We ran r2SCAN ΔSCF on r2SCAN+rVV10 geometries on a surface Hf atom (bonded to 6 O, and to N of the adsorbate; 1.0 Å below the adsorbate-free surface's top heavy atom) beside reacted Hf(NMe2)4 (turned into C8H25HfN4 (with H from the slab, on Hf and O)) on hydroxylated monoclinic HfO2(001), with 7.6 bridging OH per nm² (coverage 0.95 per nm²) (remark: its lab check passed, but had no case like this; its calibration, in a metal, may not carry over; other products may be lower; less sure for a transition metal in a compound) and found that its Hf 4f7/2 binding energy (referenced to the vacuum level of the adsorbate-free surface, calibrated to one measured line) is 21.45 eV.